Simulation summary

We ran HSE12s on Al3Ni2La (space group P6/mmm, no. 191) and found that its bulk modulus K is 108 GPa. When Zn4Hg3CdSe8 (space group P3m1, no. 156) is calculated with DFT (PBEsol), the bulk modulus K is 56 GPa. When GaNbTiC (space group P-3m1, no. 164) is calculated with PET-OMat-S (machine-learned potential), the bulk modulus K is 155 GPa. When RuCrZrTi (space group P4mm, no. 99) is calculated with DFT (PBEsol), the bulk modulus K is 166 GPa.